* ordered HgSe0.5S0.5 (P3221): r²SCAN crystal density 7.96 g/cc, E_hull (compound itself excluded from the hull) 4 meV/atom, cohesive energy per atom 1.85 eV/atom
* PbCu2CdTe2S2 (C2): r2SCAN+rVV10 volume per atom 25.9 A^3/atom